Calculated properties

- Pb3Ni2O5 (space group Cmmm, No. 65): r²SCAN+rVV10 magnetization M 0.07 Bohr magnetons per atom
- Hg2Zn5Se2Te5 (space group R3m, No. 160): DFT (r2SCAN) mass per unit volume 6.282 g/cm^3, average nearest-neighbor distance ⟨dNN⟩ 2.612 Å, a-axis lattice constant 4.330 Å, unit-cell parameter c 74.42 Å, Hg-site bond length averaged over the 4 nearest neighbours 2.730 Å